| Compound | System | Functional | Remark | d(Si–O) between the attacked and leaving atoms [Å] | Si–Br_mol distance at the attacked Si [Å] | r(Br_mol···H_transferred) [Å] | Leaving O–transferred H separation [Å] |
|---|---|---|---|---|---|---|---|
| amorphous MgSiO3 | reaction Si-O + HBr → Si-Br + H-O of one molecule with one Si-O bond, at one 1.64 Å bond picked for a low transition state, with the attacked Si bonded to 4 O, and the leaving O to 2 Si and 1 Mg at angles of 124° and 130° to the bond, at the transition state | r2SCAN+rVV10 | a learned potential made the glass; other bonds change too | 1.89 | 2.49 | 1.95 | 1.02 |